First-principles data

fluorite-type LuH₂ by anisotropic Eliashberg theory in PBEsol → superconducting temperature by anisotropic Eliashberg theory 0.0 K
RePtB (R3̄m, rhombohedral) by DFT-r2SCAN → density 17.93 g/cm³, energy above competing phases 63 meV/atom, cohesive energy 6.74 eV/atom, states at Fermi level 0.88 per eV per atom